Calculations on the (Al_{Ti}–F_{O}) defect complex in tetragonal SrTiO3 (charge 0, on the O site with 2 Ti at 1.96 Å and 4 Sr at 2.76 Å, atom: Al with 5 O at 1.85 to 1.91 Å and 1 F at 1.95 Å, part of the defect) with PBEsol ΔSCF on r2SCAN geometries (remark: such values missed their lab check, which had only other elements) yield an Al 2p binding energy minus that of aluminum substituting for titanium in charge state -1 of 0.20 eV.

With PBEsol ΔSCF on HSE06 geometries, we obtain for an Al atom (bonded to 1 O at 1.79 Å, 1 C at 1.99 Å and 2 Al at 2.57 to 2.59 Å; 1.2 Å from the defect's centre; 1.2 Å into the amorphous Al2O3 from the interface at the C face (000-1) of 4H-SiC) at an O vacancy (charge -1; spin moment 1 μB; 1.8 Å into the amorphous Al2O3 from the interface at the C face (000-1) of 4H-SiC) in a stack of Al2O3 on a 4H-SiC(0001) substrate (remark: atoms' shifts narrowly missed their lab check; one small model of the interface; the mean of any spin-split line; the frozen core made Al's shifts 12% off in test molecules) an Al 2p binding energy shift relative to the average inside the defect-free amorphous Al2O3 of -2.45 eV.